DD-RSH-CAM gives trigonal BaHfAs₂O₈ (P3̄) a computed widest gap near the Fermi level of 8.050 eV and a computed gap between filled and empty levels of 8.050 eV.
HSE06 gives In3Al3As4Sb2 (Cm) a computed widest gap near the Fermi level of 0.634 eV and a computed gap between filled and empty levels of 0.634 eV.
HSE06 predicts that the neutral V_Sc defect in orthorhombic SrScAgSSe₂ (Cmcm) (36-site supercell) has a computed widest gap near the Fermi level of 1.049 eV and a computed gap between filled and empty levels of 0.000 eV.
HSE06 gives Sn substituting for As (site 5 of 5) in GaAl5As5Sb (Pm) (1 in 20) a computed widest gap near the Fermi level of 1.444 eV and a computed gap between filled and empty levels of 0.000 eV.
HSE06 gives the neutral Znᵢ defect in orthorhombic Zn₄SSe₂Te (Amm2) (32-site supercell) a computed widest gap near the Fermi level of 1.219 eV and a computed gap between filled and empty levels of 1.219 eV.
MS-B86bl gives the P_O defect (next to 2 Ge) in melilite-type Ba₂CuGe₂O₇ (substitution level 1/28) a computed widest gap near the Fermi level of 1.078 eV and a computed gap between filled and empty levels of 0.583 eV.
HSE06 predicts that the Fe_Ga defect (4-fold site) in monoclinic Ga₂Al₄N₃P₃ (Cm) (substitution level 1/4) has a computed widest gap near the Fermi level of 0.898 eV, a computed gap between filled and empty levels of 0.898 eV, a net spin moment of the cell of 4.999 μB and a largest spin moment on one atom of 3.859 μB.
HSE06 predicts that P substituting for S (6-fold site) in RbKAu2S2 (Amm2) (1 in 8) has a computed widest gap near the Fermi level of 1.442 eV, a computed gap between filled and empty levels of 1.268 eV, a net spin moment of the cell of 1 μB and a largest spin moment on one atom of 0.367 μB.